HSE predicts that a Pb_Al center in tetragonal ordered AlSb0.5As0.5 [P-4m2] (an ordered alloy, with the pure elements as reservoirs) (remark: not checked against measurements) has a ΔH_f (E_F = E_VBM + E_g/2) of 1.57 eV, a most stable charge state with the Fermi level at midgap of 1 e, a defect formation energy of the +1 charge state for E_F at the valence band edge of 0.90 eV and a defect formation energy of the 0 charge state for E_F at the valence band edge of 1.95 eV.

HSE predicts that a Si dangling bond (backed by two Si and one O) with added O near the interface of Al2O3 on Si(001) (0.6 Å into the Si from interface 2, the lower (001) face of Si against Al2O3) (remark: one site in one model; shallow levels aren't counted; a lower structure may be missing; the passivant also bonds to other atoms) has a charge state of lowest formation energy over the whole Si band gap of -1 e.

PBEsol + non-self-consistent spin-orbit coupling on rescaled r²SCAN geometries predicts that a self-supporting film (orientation (111), thickness 2.97 nm) of cubic OsSi [Pm-3m] (35 atomic layers, both faces Si-terminated, 300 K, current along [10-1]) (remark: not checked against measurements) has a conductance per unit width in the ballistic limit (Fermi energy shifted by -0.2 eV) of 15.7 G₀/nm, a conductance per unit width in the ballistic limit (Fermi energy shifted by -0.1 eV) of 12.9 G₀/nm, a conductance per unit width in the ballistic limit (Fermi energy shifted by +0.1 eV) of 9.98 G₀/nm and a conductance per unit width in the ballistic limit (Fermi energy shifted by +0.2 eV) of 9.36 G₀/nm.

RPBE on r²SCAN geometries predicts that In diffusing interstitially in trigonal W2C [P-31m] (remark: not checked against measurements) has a migration barrier within the (001) plane of 0.90 eV, an E_m (3D) of 2.32 eV and a solution energy at the highest saddle point, relative to bulk In of 8.91 eV.

rev-vdW-DF2 predicts that the reaction W((CH3)3CN)2(N(CH3)2)2* → W((CH3)3CN)2(CH3NCH2)(N(CH3)2)* + H* on Si-terminated tetragonal WSi2(112) (remark: this method puts whole depositions too far uphill) has a Δ_rE for separately adsorbed species of -0.06 eV.

rev-vdW-DF2//r²SCAN+rVV10 predicts that AlEt3 adsorbed on bare AlN(10-10) (coverage 1.08 per nm², intact) (remark: not checked against measurements; partly dissociated, with a bond stretched by over 18%; counts from the monomer, though the vapour can be largely dimers; at best metastable, as a reacted form is lower in r2SCAN+rVV10) has an adsorption energy E_ads (negative = exothermic) of -3.16 eV.

rev-vdW-DF2//r²SCAN+rVV10 gives the reaction Al* + 3 HCl(g) + 2 THF(g) → Al vacancy holding 3 H + AlCl3(THF)2(g) at a top Al atom (originally bonded to 3 O) on clean α-Al2O3(0001) surface (1.37 nm² cell) (remark: not checked against measurements) an overall reaction energy, normalized per atom removed of -3.31 eV.

RPBE//rev-vdW-DF2 predicts that the Ir(CH2CHCH2)* → Ir(CH2CHCH)* + H* elementary reaction on Si-terminated IrSi ((011) facet, axes b < a < c) with an Si precoverage of 15.3 per nm² (1.57 nm² cell) (remark: this method puts whole depositions too far uphill; the surface itself rearranges; an adsorbed state may be short-lived; the layer is metastable) has a Δ_rE for separately adsorbed species of 0.35 eV.

r²SCAN+rVV10 gives W_6 on hydroxylated m-HfO2(-111) (2.3 terminal and 2.3 bridging OH groups per nm²) (remark: a lower structure may have been missed; this method missed its lab check; reactions weren't searched for, so a lower one may exist) a ΔE (surface-bond-breaking vs lowest-energy intact configuration) of -1.48 eV.

r²SCAN ΔSCF predicts that an In atom (with a share of the trapped electrons; neighbours O at 2.16, 2.26, 2.28 and 2.29 Å; nearest metal In at 2.86 Å; 1.73 Å from the defect) at an O vacancy with one H 2.1 Å away (charge -1; as H on metal; the missing O was bonded to 3 In; the metals nearest to the vacant site are In at 1.7 Å, In at 1.8 Å, In at 2.2 Å, In at 3.6 Å and In at 3.9 Å) in amorphous ternary oxide containing indium and zinc in a mole ratio of 5 to 1 (remark: not checked against measurements; a learned potential made the glass; the structure isn't a minimum in HSE06; metals trap two of the electrons, and in HSE06 such forms are almost never as stable as charge +1; without the cell's charged background, about 0.2 eV higher per unit of positive charge) has an E_B(In 3d) − ⟨E_B(In 3d, defect-free film)⟩ of 0.09 eV.

CCSD(T)//ωB97X-D3(BJ) gives the gas-phase dissociative ionization e⁻ + Mo(NtBu)F → Mo(NtBu)⁺ + F + 2 e⁻ (remark: not checked against measurements; some of this molecule's thresholds have a large triples correction) a 0 K thermochemical threshold energy of 12.20 eV.

r²SCAN predicts that a Ga atom (bonded to 4 O; 3.40 Å from the defect) at an O vacancy with one H 2.8 Å away (charge -1; as H on metal; the missing O was bonded to 2 Ga and 1 Zn; the metals nearest to the vacant site are Ga at 1.5 Å, Zn at 1.9 Å, Ga at 2.1 Å, Zn at 3.3 Å and Ga at 3.4 Å) in amorphous Ga-Zn oxide (Ga:Zn = 1:1) (remark: such values missed their lab check; a learned potential made the glass; metals trap two of the electrons) has a C_Q (e²qQ/h) of ⁷¹Ga of -15.9 MHz and a quadrupolar asymmetry of 0.82.

binary-encounter-Bethe (BEB) theory on Hartree-Fock orbitals with an ωB97M-V threshold predicts that gaseous SiCl3(iPr-amd) (name: trichloro(N,N'-diisopropylacetamidinato)silane) (remark: not checked against measurements) has an electron-impact TICS at 70 eV of 34.7 Å², an electron-impact TICS at 100 eV of 33.9 Å², an electron-impact TICS at 200 eV of 26.9 Å², an electron-impact TICS at 500 eV of 15.7 Å² and an electron-impact TICS at 1000 eV of 9.50 Å².

DD-r²SCAN predicts that an O_Si center in c-Si (net spin 0 μB at charge 0 and 1 μB at charge -1) (remark: it has rearranged away from the named sites) has an acceptor ionization energy (−1/0) of 0.80 eV and a charge-state transition level (−1/0) under the CBM of 0.34 eV. In experiments on Si (Fd-3m), the defect level above the valence band is 0.35 eV (for O, acceptor) and the defect level below the conduction band is 0.16 eV (for O, acceptor (-/0), off-centre substitutional site).

LAK on r²SCAN geometries predicts that a Zn atom (bonded to 4 O; to 5 O without the defect; 2.47 Å from the defect) at an O vacancy (charge 0; the missing O was bonded to 2 Ga and 2 Zn; nearest metals Ga at 1.5 Å, Ga at 1.6 Å, Zn at 2.5 Å, Zn at 2.8 Å and Zn at 3.3 Å) in amorphous InGaZnO_x (In/Ga/Zn molar ratio 1/1/4) (remark: such values missed their lab check; a learned potential made the glass; includes a lasting rearrangement of the glass) has an electric quadrupole interaction constant C_Q(⁶⁷Zn) of -14.8 MHz.

r²SCAN-D4/SMD//B3LYP-D4 predicts that the wet chemical oxidation of the Ge-Si bond in SiGe (cluster model GeH(OH)2-SiH3) by ClO⁻ in water (3 further explicit waters, etchant at 1 mol/L, multistep oxidation) (remark: this method missed its lab check; the change with temperature is unreliable; only the oxidant's O transfer was searched, and its Cl transfer may be much faster; ωB97M-V's barriers for Ge and SiGe are far above those from measured etch rates) has a log10 of the per-bond transition state theory rate in s⁻¹ at 80 °C in 1 M etchant of 6.9.

r²SCAN on r²SCAN+rVV10 geometries predicts that an O atom (bonded to C and Hf) of intact adsorbed Hf(OtBu)4 on pristine Ru(0001) (coverage 0.63 per nm²) has a ground-state Bader charge of O of -1.23 e, a final-state partial charge on O from Bader analysis, including the charge of the core hole of -0.72 e and a ΔN_Bader of the adsorbate (core-hole state minus ground state, overestimates charge transfer) of 0.62.

CCSD(T)//ωB97X-D3(BJ) gives electron-impact cracking of LaCl3(CO) gas to LaCl3⁺ + CO + 2e⁻ (remark: not checked against measurements) a 0 K thermochemical threshold energy of 10.67 eV.

DD-PBE0 on HSE06 geometries predicts that an Os_Zr center in baddeleyite (ZrO2) (charge -1, spin 1/2, about C1 symmetry, nucleus: Zr with 7 O at 2.06 to 2.26 Å, 3.19 Å from the atom with the most spin) has a N↑ − N↓ in the atom's Voronoi cell of 0.000 electrons.

r²SCAN-D4/SMD//B3LYP-D4 predicts that the H3PO4-induced splitting of the Si–N bond in a water-solvated silicon nitride cluster (Si(NHSiH3)2(NH2)-NH2) (3 further explicit waters, etchant at 1 mol/L, associative path) (remark: this method missed its lab check) has a ΔG(INT1, adduct) at 25 °C relative to separated reactants of -40.4 kJ/mol, a G(TS2, 2 H transfers) − G(separated reactants) at 25 °C of -43.3 kJ/mol, a G_rel of intermediate 2 (adduct, 25 °C, reference: reactants at infinite separation) of -55.3 kJ/mol and a ΔG(separated reactants → Si-N cleavage TS3) at 25 °C of -37.9 kJ/mol.

r²SCAN+rVV10//rev-vdW-DF2 gives the reaction CHNH2* → CNH2* + H* on Si-terminated Mo5Si3(110) (remark: not checked against measurements) a Δ_rE for separately adsorbed species of -0.39 eV.

PBEsol on rescaled r²SCAN geometries (VASP) gives O replacing As at the coherent twin interface with (111) twin plane in cubic GaAs [F-43m] (a rotation twin, charge +1, relative to its site in the bulk on the polar fault's lower-energy side) (remark: not checked against measurements; uncertain by about 0.005 eV from the potential step across the fault) an E_seg (hexagonal stacking, 1.2 Å from the fault midplane toward the cation face) of -0.057 eV and a relative defect energy ΔE at a cubic (k) site 2.1 Å from the fault mid-plane towards the anion-polar face of 0.008 eV.

DD-r²SCAN predicts that a N_O center in cubic In2O3 (net spin 1 μB at charge +2 and 0 μB at charge +1) (remark: one charge is never the lowest (negative U); such barriers missed their lab check, and real ones can be far lower) has a classical barrier for electron capture at charge state +2 (configuration-coordinate diagram) of 0.00 eV and a Marcus barrier for electron capture in charge state +2 of 0.00 eV.

PBEsol ΔSCF on HSE06 geometries predicts that an O atom (bonded to 1 H at 0.97 Å, 1 Ga at 1.90 Å and 1 In at 2.21 Å; bonded to the added H; 6.3 Å into the amorphous In3GaZn2O8 from the interface) at W on In's site with added H (charge +4; 4.5 Å into the amorphous In3GaZn2O8 from the interface) in a stack of amorphous HfO2 film on amorphous In3GaZn2O8 (remark: atoms' shifts narrowly missed their lab check; one small model of the interface; includes a wider rearrangement of the stack) has a ΔE_B(O 1s) relative to the same atom in the defect-free system of 2.55 eV, an initial-state part of the defect-induced O 1s BE shift (same atom, with vs. without the defect) of 1.76 eV and a final-state component of the O 1s CLS vs. the same atom in the defect-free cell of 0.79 eV.

HSE06 ΔSCF predicts that a Si atom (bonded to 1 H at 1.60 Å and 3 Si at 2.33 to 2.35 Å; bonded to the added H; 6.9 Å into the Si from the Si/SiO2 interface at the channel's lower face) at interstitial H (charge +1; 7.8 Å into the Si from the Si/SiO2 interface at the channel's lower face) in a stack of ZrO2/SiO2 on Si(001) (remark: atoms' shifts narrowly missed their lab check; one small model of the interface; the frozen core made Si's shifts 12% too large in test molecules) has a Si 2p core-level binding-energy shift ΔE_B from the average peak position inside the pristine silicon of 1.07 eV.

r²SCAN+rVV10 predicts that a single hafnium adatom at an A-type step, with its square microfacet, on Pd(111) (remark: the adatom is metastable, as it's lower once it enters or rearranges the surface; the slab's magnetism may be an artefact) has a step attachment energy at the ascending step edge, relative to the terrace (negative if bound to the step) of -1.484 eV.

r²SCAN molecular dynamics predicts that the recoil ejection of NH3 from the surface of initially bare TiN(100), then modified (added H: 22.4 per nm²) (kick along the outward normal to the group NH3 as a whole, which has 1 N-Ti bond to the surface and whose N lies 0.64 Å below the highest atom, 0.71 nm² cell at 0 K, one trajectory after a recoil of 1.163 eV) (remark: may be off, as the trajectory didn't conserve energy well) has a displacement of the most displaced slab atom as the departing NH3 clears the surface of 0.18 Å.

r²SCAN predicts that an O atom (bonded to 2 In and 2 Zn; 3.27 Å from the defect) at an O vacancy holding two H (charge +2; as one H on metal and a hydroxyl; the missing O was bonded to 1 Ga and 3 Zn; nearest metals Zn at 1.9 Å, Zn at 2.0 Å, Zn at 2.3 Å, Ga at 3.1 Å and Zn at 3.4 Å) in amorphous InGaZnO_x (In/Ga/Zn molar ratio 2/1/3) (remark: such values missed their lab check; a learned potential made the glass) has an oxygen-17 quadrupolar coupling C_Q of 1.54 MHz and a quadrupolar asymmetry of 0.46.

r²SCAN predicts that a Ga atom (bonded to 4 O; 3.41 Å from the defect) (the lower in shift of 2 such) at an O vacancy with two H 4.0 and 5.8 Å away (charge +2; as one H on metal and a hydroxyl; the missing O was bonded to 3 Ga; the metals nearest to the vacant site are Ga at 2.1 Å, Ga at 2.2 Å, Ga at 2.6 Å, Ga at 2.8 Å and Ga at 3.0 Å) in amorphous ternary oxide containing indium and gallium in a mole ratio of 1 to 5 (remark: not checked against measurements; a learned potential made the glass; includes a lasting rearrangement of the glass; without the cell's charged background, about 0.2 eV higher per unit of positive charge; with the core hole its sign may differ) has a Ga 1s XPS binding energy shift (initial-state approximation) referenced to the mean of all Ga sites in the defect-free film of 0.19 eV and an initial-state ΔBE(Ga 1s) vs. the same atom without the defect of 0.23 eV.

PBEsol + harmonic transition-state theory on rescaled r²SCAN geometries and vibrations predicts that Ar diffusing interstitially in cubic AlIr [Pm-3m] (under 1 bar of Ar, as if the solution stayed dilute and no compound formed) (remark: not checked against measurements; the real crystal is probably full of vacancies, unlike this ideal one; the small cell strains the interstitial, raising its energy; the small cell strains the saddle, raising its energy) has a common logarithm of the permeability coefficient in atoms per metre per second at 100 °C of -179.7, a common logarithm of the permeability coefficient in atoms per metre per second at 400 °C of -92.7 and a common logarithm of the permeability coefficient in atoms per metre per second at 800 °C of -52.4.

HSE06-D3//r²SCAN+rVV10 gives MoCl5 on hydroxylated hexagonal La2O3(0001) at 10.0 OH nm⁻² (coverage 0.83 per nm², intact) (remark: not checked against measurements; one of several forms of this termination; the surface is metastable, as it has a lower form; a bond of the surface opens) an adsorption energy E_ads (negative = exothermic) of -4.86 eV.

GGA-PBEsol predicts that the band of the Hf-O stretch of O bonded to Hf and Zn (mixed with the Zn-O stretch of O bonded to Hf and Zn; Si-O stretch of OH bonded to Si; one mode per cell) at the reacting site after the step Zn-O-H* + HfCl4 → Zn-O-HfCl3* + HCl (earlier: ZnMe2 binds at O-H and loses Me as CH4, then H2O replaces the grafted group's Me with OH, releasing CH4) on SiO2(101) (α-cristobalite, 4.9 single silanols/nm²) (1.6 nm² cell) (remark: not checked against measurements; the product may have lower forms; rough, from few k-points) has an IR band intensity per simulation cell (sum over both field directions parallel to the surface) of 73 km/mol.